First-principles data

MoSi2-type Au2Al, uniaxial [110] strain of +0.8%; PET-OMat-S (machine-learned potential) (remark: without LO-TO splitting); top optical phonon: 191 cm⁻¹
tetragonal LuAu2GaS4 (lutetium gold gallium sulfide) in I-4; r2SCAN (remark: without LO-TO splitting); top optical phonon: 345 cm⁻¹
tetragonal AgGaO2 (silver gallium oxide) in I-42d; vdW-DF-cx; density of states within about 0.2 eV of the Fermi level: 0.216 states/eV per atom
BeHg4STe4 in Imm2; PET-OMat-S (machine-learned potential); volume: 31.5 Å³ per atom
monoclinic Ag2MgGeSe2Te2 in C2; r2SCAN+SOC; hole mass (harmonic mean over directions): 0.202 m_e
rhombohedral ordered Cd0.5Hg0.5O in R-3m; LDA; energy of formation: -0.92 eV per atom
tetragonal BiAlO3 (bismuth aluminum oxide) in P4mm, at a pressure of 20 GPa; CAM-B3LYP; volume: 10.0 Å³ per atom
zinc-blende SiGe in F-43m, +0.75% uniaxial strain along [110]; SevenNet-l3i5 (machine-learned potential); energy relative to the unstrained cell: 0.406 meV/atom; uniaxial stress, positive in tension: 0.790 GPa
rhombohedral NbGaCl6 (niobium gallium chloride) in R-3; PBEsol; volume: 26.2 Å³ per atom
rhombohedral SrPbF6 (strontium hexafluoroplumbate) in R-3; SG4 (remark: without LO-TO splitting); top optical phonon: 535 cm⁻¹
rhombohedral AcKSe2 (actinium potassium selenide) in R-3m, under biaxial strain of -1% in the (0001) plane; r2SCAN; energy relative to the unstrained cell: 1.595 meV/atom; mean in-plane stress, positive in tension: -0.744 GPa
Zn2AlBiO6 in R3, -3% biaxial strain in the (11-20) plane, other dimensions held; WC; calculated smallest direct gap: 1.169 eV
orthorhombic Fr2KTl3Cl6 (francium potassium thallium chloride) in Amm2; HLE17; mean electron mass: 0.66 electron masses
monoclinic ordered Hg0.5Cd0.5Se0.75Te0.25 in Pm, under biaxial strain of -1.5% in the (100) plane; PBEsol (remark: without LO-TO splitting); top optical phonon: 191 cm⁻¹
monoclinic ordered Sn2Se1.5S1.5 in P2/m; HSE06; density of states within about 0.4 eV of the Fermi level: 0.363 states/eV per atom
Zr2AgCd in P4/mmm; LDA (VWN); density of states within about 0.2 eV of the Fermi level: 1.035 states/eV per atom; mean Fermi velocity: 3.951 10⁵ m/s
rhombohedral ScAgSeTe in R-3m; PBEsol (remark: doubtful); mean electron mass: 0.73 electron masses
orthorhombic Hf-Nb-Ni compound Hf3NbNi2 in Fmm2; PET-OMat-S (machine-learned potential); bulk modulus: 136 GPa
hexagonal Ag-Zn-Sn compound AgZnSn in P6_3mc; r2SCAN; volume: 23.1 Å³ per atom
rhombohedral Zr-V-Cr compound Zr2VCr in R-3m; HSE06; calculated band gap: 0.00 eV
tetragonal Sc-Ni-Zn compound Sc3Ni2Zn in P4/mmm; HSE06; density of states within about 0.2 eV of the Fermi level: 0.440 states/eV per atom
tetragonal ordered In0.5Al0.5Sb in P-4m2, under biaxial strain of -0.8% in the (001) plane; PET-MAD-S 1.6+D3(BJ) (machine-learned potential); lowest optical phonon at the zone centre (negative if imaginary): 37.08 cm⁻¹
monoclinic CdHg2S3 (cadmium mercury sulfide) in Cc; r2SCAN; lattice constant a: 7.238 Å; lattice constant b: 12.54 Å; lattice constant c: 7.245 Å; density: 6.538 g/cm³; mean distance to the nearest neighbour: 2.551 Å; β of the conventional cell: 109.5 °
trigonal HgBe2S2Te in P3m1; HSE06; density of states within about 0.4 eV of the Fermi level: 0.199 states/eV per atom